Formula & Space group & System & Method & Remark & Result \\
\hline
hexagonal Er₃CuSnS₇ & P6₃ & vanadium atom occupying a tin lattice site, optimal growth conditions for forming the defect & r2SCAN with HSE06 band edges & - & formation energy with Fermi level in mid gap 1.20 eV \\
alpha-Mg₃Bi₂ & - & lithium atom occupying a magnesium lattice site, 1a site (0, 0, 0), most favorable growth conditions for the defect & r2SCAN+rVV10 with HSE06 band edges & - & formation energy with Fermi level at valence band top (charge 0) 0.17 eV; formation energy with Fermi level at valence band top (charge -1) 0.17 eV \\
tetragonal LiGeBO₄ & I4̄ & oxygen-site vacancy, optimal growth conditions for forming the defect & r2SCAN with HSE06 band edges & further charges may be stable & formation energy with Fermi level in mid gap 1.65 eV \\
ordered zinc blende SiGe & F4̄3m & zinc interstitial migration, neutral charge state & r2SCAN meta-GGA & - & migration barrier (in all three dimensions) 1.04 eV \\
orthorhombic Bi₂O₂(SeO₄) & Ccce & fluorine atom occupying an oxygen lattice site, 8h site at (0.25, 0, 0.01), in equilibrium with the host's decomposition products & r2SCAN with HSE06 band edges & - & formation energy with Fermi level at valence band top (charge +1) -1.37 eV; formation energy with Fermi level at valence band top (charge 0) 1.55 eV; formation energy with Fermi level at valence band top (charge -1) 3.46 eV \\
Mg3ZnO4 & Pm-3m & interstitial O, in the growth that favours it most & r2SCAN with HSE06 band edges & further charges may be stable & formation energy with Fermi level at valence band top (charge 0) 3.55 eV; formation energy with Fermi level at valence band top (charge -1) 7.31 eV; formation energy with Fermi level at valence band top (charge -2) 10.96 eV \\
tetragonal Sr₄Mg₃Ag & P4/mmm & - & r2SCAN meta-GGA & - & volume 35 Å³/atom \\
delafossite CuGaO2 & R-3m & (01-15) surface, ending in half a plane of Cu over O, from the bulk band edges & r2SCAN meta-GGA & - & ionization energy 4.7 eV \\
(101̄1) hexagonal ZrCo₃B₂ surface & P6/mmm & top layer half a plane of Co, then B & r2SCAN meta-GGA & - & surface energy 2.9 J/m2 \\
c-In₂O₃ & - & tungsten atom occupying an indium lattice site neighboring a carbon atom occupying an oxygen lattice site & PBE0 & C_O–W_In(+7) has rearranged away from the named sites; the host may rearrange around C_O–W_In(+7); C_O–W_In(+7) may not be converged; the host may rearrange around C_O(+4); a level of C_O–W_In may be missing & binding energy (positive if they attract) (C_O(+4) + W_In(+3) → C_O–W_In(+7)) -3.87 eV \\
ThSi2-type YSi2 & I41/amd & dilute Ni solute & r2SCAN meta-GGA & it replaces Si; with a chemical potential of 0.0 eV for the replaced atom & heat of solution from its element -2.32 eV \\
monoclinic MgZn₇O₈ & Cm & neutral zinc-site vacancy, lattice site 2a (0.58 0 0.67), μ_Zn at the Zn-rich limit & r2SCAN meta-GGA & - & formation energy 6.2 eV \\